B₆P (R3̄m, No. 166), neutral B vacancy defect (Vac_{B}) (next to 6 B), supercell of 28 atoms, under phosphorus-rich conditions; PBE; defect formation energy 4.53 eV
ordered Hf₀.₅Zr₀.₂₅Ti₀.₂₅O₂ (Pm, No. 6), neutral O self-interstitial (Oᵢ), relative to the pure elements, supercell of 24 atoms; PBEsol; defect formation energy 1.73 eV
Rb2WO4 (P-1), neutral O vacancy (site 2 of 3), 28-atom cell, from the pure elements; r2SCAN (remark: doubtful: it includes the strain energy of another functional's geometry); defect formation energy 5.20 eV
As₂O₅ (Fdd2, No. 43), neutral O vacancy defect (Vac_{O}) (site 1 of 3), supercell of 28 atoms, under oxygen-rich conditions; PBE (remark: doubtful: it includes the strain energy of another functional's geometry); defect formation energy -0.04 eV
ordered Si₂.₅Ge₀.₅N₄ (Pm, No. 6), neutral Si vacancy defect (Vac_{Si}) (site 3 of 5), relative to the pure elements, supercell of 28 atoms; rSCAN (remark: doubtful: it includes the strain energy of another functional's geometry); defect formation energy 12.00 eV
C (I41/amd), neutral O interstitial, under -1% of biaxial strain in the (001) plane, 32-atom cell, from the pure elements; r2SCAN (remark: doubtful: it includes the strain energy of another functional's geometry); defect formation energy 8.71 eV
orthorhombic ScLaO₃, neutral O vacancy defect (Vac_{O}) (5-fold site), relative to the pure elements, supercell of 40 atoms; r2SCAN (remark: doubtful: it includes the strain energy of another functional's geometry); defect formation energy 6.91 eV
ordered GaP₀.₅As₀.₅ (R3m, No. 160), neutral Ga antisite on the As site (Ga_{As}) (site 2 of 2), relative to the pure elements, supercell of 32 atoms; PBE (remark: doubtful: it includes the strain energy of another functional's geometry); defect formation energy 1.66 eV
As2Se3 (C2/m), neutral Se vacancy (site 1 of 3), 30-atom cell, As-rich; PBE+D3(BJ); defect formation energy 1.37 eV
W₂Ta₂CN (P2/m, No. 10), neutral W vacancy defect (Vac_{W}), relative to the pure elements, supercell of 24 atoms; PBEsol; defect formation energy 2.01 eV
ordered CdS₀.₅Se₀.₅ (P3m1, No. 156), neutral Se antisite on the S site (Se_{S}), relative to the pure elements, supercell of 36 atoms; PET-MAD-S 1.6 (machine-learned potential); defect formation energy 0.12 eV
α-Sn (Fd3̄m, No. 227), neutral Sn self-interstitial (Snᵢ), relative to the pure elements, supercell of 32 atoms; r2SCAN; defect formation energy 2.47 eV
NbWMo2S8 (P3m1), neutral S vacancy (site 5 of 8), 36-atom cell, from the pure elements; PET-MAD-S 1.6 (machine-learned potential) (remark: doubtful: it includes the strain energy of another functional's geometry); defect formation energy 2.83 eV
Li₃As (Fm3̄m, No. 225), neutral Li vacancy defect (Vac_{Li}) (next to 4 As and 4 Li), supercell of 64 atoms, under lithium-rich conditions; PW91 (remark: doubtful: it includes the strain energy of another functional's geometry); defect formation energy 0.73 eV
ordered MoS₁.₅Te₀.₅ (P3m1, No. 156), neutral S vacancy defect (Vac_{S}) (site 3 of 3), relative to the pure elements, supercell of 24 atoms; SevenNet-l3i5+D3(BJ) (machine-learned potential); defect formation energy 3.20 eV
Rh2As (Fm-3m), neutral As-on-Rh antisite, 24-atom cell, As-rich; PET-OMat-S (machine-learned potential); defect formation energy 1.66 eV
ScInN2 (P4/mmm), neutral O interstitial, 32-atom cell, from the pure elements; PBEsol; defect formation energy 0.55 eV
SnSi3O8 (Cmmm), neutral O vacancy (next to 3 Si), 24-atom cell, from the pure elements; PBEsol+D3(BJ); defect formation energy 6.68 eV
Ga₂BAs₃ (P3m1, No. 156), neutral B self-interstitial (Bᵢ), relative to the pure elements, supercell of 24 atoms; r2SCAN (remark: doubtful); defect formation energy 2.27 eV
ordered Sc₀.₇₅Al₀.₂₅N (R3̄m, No. 166), neutral Sc vacancy defect (Vac_{Sc}) (site 1 of 2), relative to the pure elements, supercell of 32 atoms; PET-OMat-S (machine-learned potential); defect formation energy 8.95 eV
ZnGeN₂ (P3m1, No. 156), neutral Zn vacancy defect (Vac_{Zn}), relative to the pure elements, supercell of 36 atoms; PET-OMat-S (machine-learned potential); defect formation energy 3.85 eV
TiHf₂C₃ (P3̄m1, No. 164), neutral Ti vacancy defect (Vac_{Ti}), relative to the pure elements, supercell of 24 atoms; PET-MAD-S 1.6 (machine-learned potential); defect formation energy 9.54 eV
PbCdSeTe (R3m), neutral Te-on-Se antisite, under -0.5% of biaxial strain in the (0001) plane, 28-atom cell, from the pure elements; PBE; defect formation energy 0.41 eV
Pd₆AlBBi (P6̄, No. 174), neutral Pd vacancy defect (Vac_{Pd}) (8-fold site), relative to the pure elements, supercell of 27 atoms; PBEsol; defect formation energy 0.97 eV